{"formula": "GaInN2", "sg": "P3m1", "xc": "DFT-LDA", "average volume per atom [Å^3/atom]": 13.0}